HSE06 run on SrCaAu2As2 (Imm2) (remark: doubtful: it includes the strain energy of another functional's geometry) finished: energy of mixing from SrAuAs and CaAuAs in the P63/mmc structure = 8.170 meV/atom
SevenNet-l3i5 (machine-learned potential) run on Sr3CaAu4As4 (C2/m) (remark: doubtful: the cell and its end members may not have kept one structure) finished: energy of mixing from SrAuAs and CaAuAs in the P63/mmc structure = 1.667 meV/atom